{"compound": "hydroxylated monoclinic HfO2(-111), with 2.3 terminal OH, 2.3 bridging OH and 2.3 H2O per nm²", "system": "surface O atom (bonded to H and Hf, and to Hf of the adsorbate; accepting an H bond from O; level with the adsorbate-free surface's top heavy atom) beside intact adsorbed HfCl4, coverage 0.76 per nm²", "method": "PBEsol ΔSCF on r2SCAN+rVV10 geometries", "remark": "its lab check passed, but had no case like this; a bond of the surface opens", "binding energy E_b of the oxygen 1s level with respect to the vacuum level of the surface without adsorbates (calibrated to one measured line) [eV]": 536.82, "O 1s BE shift from the substrate signal [eV]": 1.93}